At the PET-MAD-S 1.6 (machine-learned potential) level, tetragonal Ti4Zr3VGe4 in I-42m shows a transverse speed of sound in a polycrystal of 2.298 km/s and an elastic Debye temperature of 295.8 K.